{"compound": "As dangling bond (backed by one Al, one Ga and one In) with added F near the interface of Al2O3 on As-terminated In0.5Ga0.5As(001)", "system": "depth 0.8 Å in In0.5Ga0.5As from interface 2, between its lower As-terminated (001) face and Al2O3", "method": "r2SCAN meta-GGA", "remark": "one site in one model; one charge is only metastable; a lower structure may be missing; the passivant doesn't stay bonded at the defect; the defect moves or rebonds away from this site; a nearby site is lower; a lower state of another sort isn't counted; the same calculation in HSE06 missed its lab check", "transition level above valence band of In0.5Ga0.5As (0/-1) [eV]": -0.98}